{"compound": "CCOH* → CCO* + H* on Ru(0001)", "method": "optB88-vdW//rev-vdW-DF2", "remark": "not checked against measurements", "reaction energy relative to isolated adsorbed species, without coadsorbate interactions [eV]": -0.71}
{"compound": "bare Mo(110)", "system": "reaction C2H5S* → C2H5* + S* at a full inhibitor layer of ethanethiol (bound by EtSH → C2H5S* + ½ H2; 5.9 per nm²), 1.54 nm² cell", "method": "rev-vdW-DF2//r2SCAN+rVV10", "remark": "r2SCAN+rVV10 missed its lab check on layers' densities and losses; the products may lie far above their lowest places", "ΔEr (products adsorbed on the surface) [eV]": 0.17}